compound	symmetry	theory	result
Ba5Bi3O (barium bismuth oxide)	I4/mcm, #140	r²SCAN+rVV10	nearest neighbours (Ba–O) 2.51 Å; nearest neighbours (Ba–Bi) 3.61 Å
Na2PO3F	P212121, #19	DFT-r2SCAN	nearest neighbours (P–O) 1.51 Å; nearest neighbours (P–F) 1.61 Å; nearest neighbours (Na–O) 2.26 Å; nearest neighbours (Na–F) 2.27 Å